Calculations on subsurface interstitial Cl under the Ru(10-11) surface (1.5 Cl atoms/nm², most stable site 2.15 to 4.3 Å deep) with BEEF-vdW on rescaled rev-vdW-DF2 geometries (remark: the same calculation in rev-vdW-DF2 missed its lab check on pure metals; metastable, as a structure with a displaced host atom lies over 1 eV lower) yield an absorption energy (Cl taken from gaseous HCl minus ½ H2, negative if exothermic) of 7.09 eV and an energy relative to Cl on the surface of 8.69 eV.

With RPBE on rescaled rev-vdW-DF2 geometries, we obtain for subsurface interstitial O under the Mo/Si-terminated tetragonal MoSi2(110) surface (1.9 O atoms/nm², lowest-energy site 2.15–4.3 Å below the surface) (remark: the same calculation in rev-vdW-DF2 missed its lab check on pure metals) an absorption energy (O taken from gaseous H2O minus H2, negative if exothermic) of 3.42 eV and an energy relative to O on the surface of 4.08 eV.

With rev-vdW-DF2, we obtain for subsurface interstitial B under the stepped Rh(211) surface (1.4 B atoms/nm², most stable site 2.15 to 4.3 Å deep) (remark: this method missed its lab check on pure metals) an absorption energy (B taken from gaseous BH3 minus 3/2 H2, negative if exothermic) of -1.19 eV and an energy relative to B on the surface of 0.93 eV.

With r²SCAN+rVV10 on rescaled rev-vdW-DF2 geometries, we obtain for sulfur interstitial in the subsurface region of Mo3Si(110) (Si-terminated) (1.5 S atoms/nm², lowest-energy site 2.15–4.3 Å below the surface) (remark: the same calculation in rev-vdW-DF2 missed its lab check on pure metals; metastable, as a structure with a displaced host atom lies over 1 eV lower) an absorption energy (S taken from gaseous H2S minus H2, negative if exothermic) of 4.67 eV and an energy relative to S on the surface of 6.45 eV.

Calculations on F incorporated interstitially just under the mixed Co–Si termination of CoSi(100) (1.3 F atoms/nm², lowest-energy site 2.15–4.3 Å below the surface) with RPBE on rescaled rev-vdW-DF2 geometries (remark: the same calculation in rev-vdW-DF2 missed its lab check on pure metals; the clean slab may be magnetic) yield an absorption energy (F taken from gaseous HF minus ½ H2, negative if exothermic) of 4.93 eV.

With BEEF-vdW on rescaled rev-vdW-DF2 geometries, we obtain for B at a subsurface interstitial site of Ir(100) (1.7 B atoms/nm², lowest-energy site 2.15–4.3 Å below the surface) (remark: the same calculation in rev-vdW-DF2 missed its lab check on pure metals; the real surface reconstructs, unlike this one) an absorption energy (B taken from gaseous BH3 minus 3/2 H2, negative if exothermic) of -0.39 eV and an energy relative to B on the surface of 1.83 eV.

With BEEF-vdW on rescaled rev-vdW-DF2 geometries, we obtain for B at a subsurface interstitial site of Nb(110) (1.6 × 10¹⁴ B atoms/cm², most stable position down to a depth of 2.15 Å) (remark: the same calculation in rev-vdW-DF2 missed its lab check on pure metals) an absorption energy (B taken from gaseous BH3 minus 3/2 H2, negative if exothermic) of -0.99 eV and an energy relative to B on the surface of -0.30 eV.

With rev-vdW-DF2, we obtain for C in a subsurface interstitial site below the Si-terminated (011) face of RhSi in the MnP structure (with b < a < c, C loading of 1.3 atoms/nm², energetically preferred site 2.15 to 4.3 Å deep) (remark: this method missed its lab check on pure metals; a whole plane shifted sideways, so it may depend on the slab's size) an absorption energy (C taken from gaseous CH4 minus 2 H2, negative if exothermic) of 3.89 eV and an energy relative to C on the surface of 1.06 eV.

With rev-vdW-DF2, we obtain for subsurface interstitial S under the Sc-terminated ScSi(010) surface (axes c < a < b, 1.7 S atoms/nm², most stable site up to 2.15 Å deep) (remark: this method missed its lab check on pure metals; run without spin, though it may be magnetic; metastable, as a structure with a displaced host atom lies over 1 eV lower) an absorption energy (S taken from gaseous H2S minus H2, negative if exothermic) of 1.49 eV and an energy relative to S on the surface of 3.76 eV.

With r²SCAN+rVV10 on rescaled rev-vdW-DF2 geometries, we obtain for S at a subsurface interstitial site of Mo(100) (1.3 S atoms/nm², lowest-energy site 2.15–4.3 Å below the surface) (remark: the same calculation in rev-vdW-DF2 missed its lab check on pure metals) an absorption energy (S taken from gaseous H2S minus H2, negative if exothermic) of 3.53 eV and an energy relative to S on the surface of 6.99 eV.